γ'-CMo in P6_3/mmc, hexagonal | HSE06 | volume 10.2 Å³/atom
Al5Mo3Ni3Ti in Cmm2, orthorhombic | SG4 | volume 13.5 Å³/atom
ordered SnSe0.5S1.5 in R-3m, rhombohedral | MACE-MPA-0 (machine-learned potential) | volume 24.8 Å³/atom
CuZnAs in P63mc | SOGGA | volume 17.3 Å³/atom